DFT results

We ran SevenNet-0 (machine-learned potential) on InLiO (space group P4222) (at 4 GPa) (remark: doubtful: it relaxed to a cell whose proportions differ from the given one's by over 8%) and found that its volume is 16 Å³/atom.
When Cd6PAs3 (space group R-3m) is calculated with DFT (PBE), the volume is 27 Å³/atom.
We ran DFT (PBE) on Nb3CN2 (space group P-6m2) (ε_biax = -3% in the (0001) plane) and found that its density of states within about 0.2 eV of the Fermi level is 0.385 states/eV per atom, its energy relative to the unstrained cell is 46.36 meV/atom and its mean in-plane stress, positive in tension is -23.25 GPa.
Experiment gives WSi2 (MoSi2-type, C11b, I4/mmm) a formation enthalpy of -92 kJ/mol (298 K). When WSi2 (space group Fm-3m) is calculated with DFT (LDA), the formation energy is 0.5 eV/atom.